DFT results

Sc2IBr3 in C2/m by HSE06 → calculated Eg 0.64 eV
NiRhCu6 in Amm2 by r2SCAN → calculated Eg 0.00 eV
Cs2Na2BaF7 in C2/m by HSE06 → calculated Eg 1.00 eV
Ag2PdCr2S6 in C2/m by HSE06 → calculated Eg 1.55 eV
Sr11Ir4O24 in I41/a by r2SCAN → calculated Eg 0.00 eV
sodium aluminum hexahydride (Na3AlH6) in P21/c by HSE06 → calculated Eg 4.00 eV
monazite-type calcium sulfate in P21/c by HSE06 → calculated Eg 8.21 eV
PbPa2Se6 in P-31m by r²SCAN+rVV10 → calculated Eg 0.91 eV
BiMnBr5 in C2/c by HSE06 → calculated Eg 2.63 eV
LiTl3Te2Se6 in C2/m by HSE06 → calculated Eg 0.37 eV
C4H8ClN5 in P-1 by HSE06 → calculated Eg 4.81 eV
Ca6Cu3Ge5 in Cm by r2SCAN → calculated Eg 0.00 eV
PbIn2Te2Se2 in Cccm by r²SCAN+rVV10 → calculated Eg 1.41 eV
RbVWO6 in P312 by r2SCAN → calculated Eg 2.09 eV
Ba2NpVO6 in Fm-3m by HSE06 → calculated Eg 1.80 eV
Na2CdRhF8 in Cmmm by r2SCAN → calculated Eg 0.54 eV